{"formula": "trigonal Ga2InP3", "sg": "P3m1, trigonal", "xc": "PBE0@PBE", "computed band gap [eV]": 2.52}